Calculated properties

r²SCAN+rVV10 gives PtAu$_2$ (P$\bar{3}$m1, no. 164) a shear modulus of 41 GPa and a Young's modulus of 115 GPa.
r²SCAN+rVV10 predicts that KSc$_2$Zr$_2$C$_3$F$_2$ (R$\bar{3}$m, no. 166) has a shear modulus of 71 GPa and a Young's modulus of 178 GPa.
r²SCAN predicts that Ca$_4$YO$_5$ (I4/mmm, no. 139) has a shear modulus of 86 GPa and a Young's modulus of 210 GPa.
r²SCAN gives CsBeScSe$_3$ (Cmcm, no. 63) a shear modulus of 21 GPa and a Young's modulus of 51 GPa.
r²SCAN predicts that Ir$_3$S$_8$ (R$\bar{3}$, no. 148) has a shear modulus of 89 GPa and a Young's modulus of 216 GPa.
r²SCAN gives Na$_7$EuGa$_6$AlGe$_5$O$_{24}$(BH$_4$)$_2$ (P1, no. 1) a shear modulus of 21 GPa and a Young's modulus of 54 GPa.
r²SCAN+D4 gives LuScC (R3m, no. 160) a shear modulus of 46 GPa and a Young's modulus of 117 GPa.
r²SCAN+U+rVV10 predicts that MnSi$_2$O$_6$ (P$\bar{1}$, no. 2) has a shear modulus of 40 GPa and a Young's modulus of 94 GPa.
r²SCAN predicts that CsRbPbS$_3$ (P$\bar{1}$, no. 2) has a shear modulus of 5 GPa and a Young's modulus of 14 GPa.
r²SCAN+U+rVV10 predicts that Cs$_2$Sc$_2$Ti$_3$O$_{10}$ (C2/c, no. 15) has a shear modulus of 47 GPa and a Young's modulus of 118 GPa.
r²SCAN gives BiMo2O6 (C2/c) a shear modulus of 79 GPa and a Young's modulus of 198 GPa.
r²SCAN+rVV10 predicts that CH$_3$NH$_3$TlGe$_2$Cl$_5$F (P1, no. 1) has a shear modulus of 5 GPa and a Young's modulus of 14 GPa.
r²SCAN gives NiPd$_3$Hg$_4$ (P4/mmm, no. 123) a shear modulus of 33 GPa and a Young's modulus of 90 GPa.
r²SCAN gives Be$_2$Ga$_2$V$_6$O$_{20}$·H$_2$O (P1, no. 1) a shear modulus of 14 GPa and a Young's modulus of 30 GPa.
r²SCAN predicts that Mn5FeGe3 (P63/mcm) has a shear modulus of 46 GPa and a Young's modulus of 119 GPa.
r²SCAN+rVV10 gives Ni3CoTe8 (P-3m1) a shear modulus of 25 GPa and a Young's modulus of 66 GPa.
r²SCAN+U gives Sr$_2$FeScO$_5$ (P2$_1$/c, no. 14) a shear modulus of 40 GPa and a Young's modulus of 104 GPa.
GGA-PBEsol predicts that V$_{20}$PTe$_{15}$ (Pm, no. 6) has a shear modulus of 40 GPa and a Young's modulus of 102 GPa.
r²SCAN+U predicts that K3Mo4O12 (C2/m) has a shear modulus of 16 GPa and a Young's modulus of 41 GPa.
r²SCAN predicts that Ni$_2$W$_4$O$_{11}$Te$_2$ (I4/mmm, no. 139) has a shear modulus of 73 GPa and a Young's modulus of 185 GPa.
r²SCAN predicts that BiAlB$_{2}$O$_{6}$ (P6$_{3}$/m) has a shear modulus of 58 GPa and a Young's modulus of 156 GPa.
GGA-PBEsol gives HfGeTe (P4/nmm, no. 129) a shear modulus of 69 GPa and a Young's modulus of 171 GPa.
r²SCAN gives Ag$_4$Hg$_4$V$_3$O$_{12}$(AsO$_4$) (P2, no. 3) a shear modulus of 13 GPa and a Young's modulus of 35 GPa.
r²SCAN predicts that LaSc$_7$Au$_8$Ge$_8$ (P3m1, no. 156) has a shear modulus of 46 GPa and a Young's modulus of 121 GPa.